Simulation summary

At the PBEsol level, a neutral Zr-on-vanadium antisite in rhombohedral Al3VZr2 (R-3m, #166) (relative to the pure elements, supercell of 24 atoms) shows a defect formation energy of 0.4 eV. According to PBEsol, tetragonal InNp2Rh2 (P4/mbm, #127) has a density of states within about 0.2 eV of the Fermi level of 2.640 states/eV per atom, a spin polarisation near the Fermi level of 70.90 % and a largest spin moment on one atom of 3.095 μB.